Ca$_{3}$Zr$_{2}$O$_{7}$ member of the Ruddlesden-Popper homologous series, (001) film at 0% biaxial strain, space group Cmc21, the ideal Ruddlesden-Popper cell's axes a ≤ b by PBEsol on r2SCAN+rVV10 geometries (remark: not checked against measurements) => site-averaged aa component of the Ca Born effective charge tensor 2.37 e, mean Born charge of calcium in the b direction 2.37 e, average Born effective charge of Ca along the c axis 2.49 e, site-averaged aa component of the Zr Born effective charge tensor 5.76 e, mean Born charge of zirconium in the b direction 5.76 e, average Born effective charge of Zr along the c axis 5.20 e
perovskite cell of 8 CaTiO$_{3}$ units with co-substitution of 1 Ti by Sc and 1 O by F, lowest arrangement found, stress-free, space group P1, pseudocubic axes a ≤ b ≤ c by PBEsol on r2SCAN+rVV10 geometries (remark: not checked against measurements) => site-averaged aa component of the Ca Born effective charge tensor 2.39 e, mean Born charge of calcium in the b direction 2.42 e, average Born effective charge of Ca along the c axis 2.50 e, site-averaged aa component of the Ti Born effective charge tensor 6.62 e, mean Born charge of titanium in the b direction 6.62 e, average Born effective charge of Ti along the c axis 6.32 e